DFT results

## PPtSc (P-6m2)
GGA-PBEsol results
K0: 145 GPa

## ZrNi4Ga (F-43m)
PET-OMat-S (machine-learned potential) results
K0: 162 GPa

## Cd2HgSSe2 (P3m1)
PBEsol+D3 results
K0: 59 GPa

## CdS3Se2Zn4 (R3m)
GGA-PBEsol results
K0: 68 GPa

## NVW (P2/m)
PET-OMAD-S (machine-learned potential) results
K0: 276 GPa

## Ag2TeY2 (P-6m2)
MACE-MPA-0 (machine-learned potential) results
K0: 59 GPa

## Sc6N3S2O (C2/m)
MACE-MPA-0 (machine-learned potential) results
K0: 142 GPa

## LaPtSi2 (R-3m)
PET-OMAD-S (machine-learned potential) results
K0: 113 GPa

## HfTiZnCu (P4mm)
PET-OMat-S (machine-learned potential) results
K0: 110 GPa

## Cd2MgSe4Zn (P-42m)
GGA-PBEsol results
K0: 54 GPa

## BeCdGeS4 (I-4)
GGA-PBEsol results
K0: 50 GPa

## Ag2BeHfSeTe3 (P1)
PET-OMAD-S (machine-learned potential) results
K0: 50 GPa

## CaGa4O8Zn (F-43m)
PET-MAD-S 1.6 (machine-learned potential) results
K0: 172 GPa

## AgCuAl6 (Cmmm)
GGA-PBEsol results
K0: 97 GPa

## Br3ClORbV (P1)
GGA-PBEsol results
K0: 8 GPa

## Sb2STeSe (P2/m)
PET-MAD-S 1.6+D3(BJ) (machine-learned potential) results
K0: 32 GPa

## Sn5PbTe6 (P-31m)
GGA-PBEsol results
K0: 42 GPa

## GeSSnTe (Cm)
SevenNet-0 (machine-learned potential) results
remark: doubtful: it relaxed to a cell whose proportions differ from the given one's by over 8%
K0: 24 GPa

## BaLaPt2Zn2 (P-3m1)
GGA-PBEsol results
K0: 69 GPa

## Y6O (P-31m)
GGA-PBEsol results
K0: 54 GPa

## Ga2S2Se (I4_1md)
r²SCAN results
K0: 32 GPa

## Cd3Mg2S3Se2 (R3m)
PET-MAD-S 1.6+D3(BJ) (machine-learned potential) results
K0: 56 GPa

## CaS2Sc (R-3m)
GGA-PBEsol results
K0: 83 GPa

## Br4Cs3Fr (Cmmm)
GGA-PBEsol results
K0: 13 GPa

## Ag2CdGeS2Se2 (P1)
MACE-MPA-0 (machine-learned potential) results
K0: 46 GPa

## NiTa (P4/nmm)
GGA-PBEsol results
K0: 230 GPa

## CaCu2Hf (P4/mmm)
PET-OMat-S (machine-learned potential) results
K0: 66 GPa

## CoCrMn2Ta2 (C2/m)
SevenNet-0 (machine-learned potential) results
K0: 191 GPa

## CrN3WZr (P3m1)
GGA-PBEsol results
K0: 318 GPa

## BaCu2LaSb2 (P-3m1)
PET-MAD-S 1.6 (machine-learned potential) results
K0: 57 GPa

## C2SiTi (P-4m2)
MACE-MPA-0 (machine-learned potential) results
K0: 169 GPa

## AlGaLu4Pt4 (C2/m)
GGA-PBEsol results
K0: 133 GPa